First-principles data

According to PET-OMAD-S (machine-learned potential), trigonal NaAg₂LaP₂ (P-3m1) (remark: without LO-TO splitting) has a top optical phonon of 262 cm⁻¹.